DFT results

compound, space group, system, functional, remark, result
Bi₂NbO₈Ta, "P1̄, no. 2", 2/2 superlattice, MACE-MPA-0 (machine-learned potential), -, "polycrystalline shear modulus in the Voigt-Reuss-Hill approximation 44.21 GPa; Young's modulus (Voigt–Reuss–Hill average) 114.6 GPa; Voigt-Reuss-Hill Poisson ratio ν_VRH 0.297; speed of sound (longitudinal, polycrystalline) 4.327 km s⁻¹; speed of sound (shear waves, polycrystal) 2.327 km s⁻¹; θ_D from elastic constants 321.7 K"
CsHoS₂, "R3̄m, no. 166", -, MVS, not the ground state, net magnetization 1.00 μB per atom